Computed values

Calculations on MoNbS2Se2 (P-6m2) with PBE+D3(BJ) yield an average DOS within approximately ±0.2 eV of the Fermi level of 0.471 states/eV per atom.
Calculations on tetragonal Ni3Hg2Ga (P4/mmm) (+1.5% uniaxial deformation along [110]) with SCAN yield an average DOS within approximately ±0.2 eV of the Fermi level of 0.558 states/eV per atom.
Calculations on RuB2 (Pmmn) (-1.6% uniaxial strain along [100]) with revPBE yield an average DOS within approximately ±0.2 eV of the Fermi level of 0.197 states/eV per atom.
With PBE+D2, we obtain for rhombohedral CoFe (R-3m) (7.5 GPa) an average DOS within approximately ±0.2 eV of the Fermi level of 1.082 states/eV per atom, a Fermi velocity averaged over the Fermi surface of 2.957 10⁵ m/s, a DOS spin polarization near EF of -56.48 % and a max. atomic spin moment ms of 2.435 μB. Experiment gives CoFe (Pm-3m) at ambient pressure an ordered moment of 2.9 μB (for Fe).
With DFT (LDA), we obtain for rock-salt InN (Fm-3m) an average DOS within approximately ±0.2 eV of the Fermi level of 0.038 states/eV per atom.
Calculations on orthorhombic RbTiOSe (Pmm2) with DFT-PBEsol yield an average DOS within approximately ±0.2 eV of the Fermi level of 0.501 states/eV per atom, a Fermi velocity averaged over the Fermi surface of 1.935 10⁵ m/s, a DOS spin polarization near EF of 97.06 % and a max. atomic spin moment ms of 0.682 μB.
Calculations on orthorhombic TaVWN3 (Amm2) (1.5 GPa) with optB86b-vdW yield an average DOS within approximately ±0.2 eV of the Fermi level of 0.415 states/eV per atom.
With MS2, we obtain for tetragonal InLiO (P4/mmm) (7.5 GPa) an average DOS within approximately ±0.2 eV of the Fermi level of 0.135 states/eV per atom.
With DFT-PBE, we obtain for trigonal Mn2NCl (P3m1) (FM ordering) an average DOS within approximately ±0.2 eV of the Fermi level of 0.556 states/eV per atom, a Fermi velocity averaged over the Fermi surface of 1.967 10⁵ m/s, a DOS spin polarization near EF of 22.52 % and a max. atomic spin moment ms of 3.270 μB.
With DFT-PBEsol, we obtain for orthorhombic In4O4SSe (Pmmm) (remark: doubtful) an average DOS within approximately ±0.2 eV of the Fermi level of 0.025 states/eV per atom.
Calculations on trigonal HfVTiO6 (P3m1) with PBEsol+U yield an average DOS within approximately ±0.2 eV of the Fermi level of 0.263 states/eV per atom, a DOS spin polarization near EF of 99.96 % and a max. atomic spin moment ms of 1.112 μB.
Calculations on TiN (P63/mmc) with SCAN yield an average DOS within approximately ±0.2 eV of the Fermi level of 0.356 states/eV per atom.
Calculations on rhombohedral Hg2AsI (R3m) with RPBE (remark: doubtful: it relaxed to a cell whose proportions differ from the given one's by over 8%) yield an average DOS within approximately ±0.2 eV of the Fermi level of 0.048 states/eV per atom.
Calculations on hexagonal ordered Ru2Ge0.5Si0.5 (P-6m2) with DFT-PBE yield an average DOS within approximately ±0.2 eV of the Fermi level of 1.437 states/eV per atom, a DOS spin polarization near EF of -7.28 % and a max. atomic spin moment ms of 0.156 μB.
With TPSS, we obtain for orthorhombic ordered Hf1.5Ti0.5N (Amm2) an average DOS within approximately ±0.2 eV of the Fermi level of 0.429 states/eV per atom.
With WC, we obtain for tetragonal SrAl4 (I4/mmm) an average DOS within approximately ±0.2 eV of the Fermi level of 0.253 states/eV per atom.
With DFT-PBE, we obtain for CoNiSn2 (Pmm2) (+1.2% uniaxial strain along [100]) an average DOS within approximately ±0.2 eV of the Fermi level of 0.613 states/eV per atom, a Fermi velocity averaged over the Fermi surface of 2.849 10⁵ m/s, a DOS spin polarization near EF of -54.56 %, a max. atomic spin moment ms of 0.485 μB, a strain-induced change in total energy of 0.351 meV atom⁻¹ and a longitudinal stress in uniaxial tension (+) or compression (−) of 0.248 GPa.
Calculations on hexagonal WTaTe4 (P-6m2) with DFT-r2SCAN yield an average DOS within approximately ±0.2 eV of the Fermi level of 0.473 states/eV per atom.
With DFT-r2SCAN, we obtain for trigonal TiWS3Se (P3m1) (remark: doubtful) an average DOS within approximately ±0.2 eV of the Fermi level of 0.232 states/eV per atom.
Calculations on TiMoS3Se (P3m1) with r2SCAN+rVV10 (remark: doubtful: the average over energy may be far from the value at the Fermi level itself, and can even change the other way) yield an average DOS within approximately ±0.2 eV of the Fermi level of 0.110 states/eV per atom.
Calculations on WGeSi (I4mm) (-0.75% biaxial strain in the (001) plane) with DFT-PBEsol yield an average DOS within approximately ±0.2 eV of the Fermi level of 0.161 states/eV per atom, a Fermi velocity averaged over the Fermi surface of 5.012 10⁵ m/s, a strain-induced change in total energy of 2.398 meV atom⁻¹ and a mean in-plane stress (negative in compression) of -3.731 GPa.
Calculations on orthorhombic HfZr2NbN4 (Cmmm) with DFT-r2SCAN yield an average DOS within approximately ±0.2 eV of the Fermi level of 0.354 states/eV per atom.
Calculations on a sheet of LaI2 with DFT-PBEsol yield an average DOS within approximately ±0.2 eV of the Fermi level of 0.362 states/eV per atom.
Calculations on orthorhombic ZrNbGe4 (F222) (at the lattice parameters of TiNbGe4) with r2SCAN+rVV10 yield an average DOS within approximately ±0.2 eV of the Fermi level of 0.276 states/eV per atom.
Calculations on perovskite-type Sc3BIn with DFT-PBEsol yield an average DOS within approximately ±0.2 eV of the Fermi level of 0.973 states/eV per atom, a Hill shear modulus of 56.82 GPa, an E_Hill of 138.6 GPa, a C11 of 167.1 GPa, a C12 of 39.88 GPa and a C44 of 52.69 GPa.
Calculations on trigonal NbWSe2Te2 (P3m1) with optB88-vdW yield an average DOS within approximately ±0.2 eV of the Fermi level of 0.563 states/eV per atom, a Hill shear modulus of 20.84 GPa, an E_Hill of 53.33 GPa, a C11 of 128.3 GPa, a C12 of 36.05 GPa and a C13 of 11.04 GPa.
With PBE+D3(BJ), we obtain for Zn2SbBr (P3m1) an average DOS within approximately ±0.2 eV of the Fermi level of 0.159 states/eV per atom and a Fermi velocity averaged over the Fermi surface of 3.575 10⁵ m/s.
With DFT-PBEsol, we obtain for orthorhombic Ta2W3 (Fmmm) an average DOS within approximately ±0.2 eV of the Fermi level of 0.558 states/eV per atom.
Calculations on Heusler Ni2CuSb with WC yield an average DOS within approximately ±0.2 eV of the Fermi level of 0.541 states/eV per atom and a Fermi velocity averaged over the Fermi surface of 5.844 10⁵ m/s.
Calculations on CrSi (P213) with DFT-PBEsol yield an average DOS within approximately ±0.2 eV of the Fermi level of 1.054 states/eV per atom.
Calculations on fluorite-type CoSi2 (Fm-3m) (-1.5% biaxial strain in the (001) plane) with WC yield an average DOS within approximately ±0.2 eV of the Fermi level of 0.338 states/eV per atom and a Fermi velocity averaged over the Fermi surface of 7.523 10⁵ m/s.
Calculations on tetragonal LiCoAs (P4/nmm) with DFT-PBE yield an average DOS within approximately ±0.2 eV of the Fermi level of 0.766 states/eV per atom.